Al2 In3 N5 (Imm2), neutral V_Al center, simulation box of 30 atoms by LDA → total spin magnetic moment of the cell 3 μB, largest local magnetic moment (spin contribution) 0.633 μB
I6 In2 K1 Y1 (R3), neutral Y_In center (site 1 of 2), simulation box of 30 atoms by WC → total spin magnetic moment of the cell 2 μB, largest local magnetic moment (spin contribution) 0.484 μB
As3 Ga7 P2 Sb2 (P1), Cd_Ga center (site 7 of 7), 1 of 14 replaced by r²SCAN (remark: doubtful) → total spin magnetic moment of the cell 0.333 μB, largest local magnetic moment (spin contribution) 0.071 μB
Al3 B4 N7 (R3m), C_N center (site 2 of 7), 4.76% C substitution by r²SCAN → total spin magnetic moment of the cell 1 μB, largest local magnetic moment (spin contribution) 0.337 μB
O8 V3 Zn2 (C2/m), Sb_V center (site 1 of 2), 1 of 6 replaced by mBEEF → total spin magnetic moment of the cell 6 μB, largest local magnetic moment (spin contribution) 1.839 μB
tetragonal PbTiO3 (P4mm), Ga substituting for Pb, 25% Ga by mBJ → total spin magnetic moment of the cell 1 μB, largest local magnetic moment (spin contribution) 0.448 μB
Hf3 S7 Se1 Ti1 (Cm), neutral V_S center (site 3 of 7), simulation box of 36 atoms by LDA → total spin magnetic moment of the cell 0.000 μB, largest local magnetic moment (spin contribution) 0.001 μB
SbTe (P-3m1), Re substituting for Sb (site 2 of 3), 1 in 18 by r²SCAN+rVV10 (remark: doubtful) → total spin magnetic moment of the cell 0.498 μB, largest local magnetic moment (spin contribution) 0.279 μB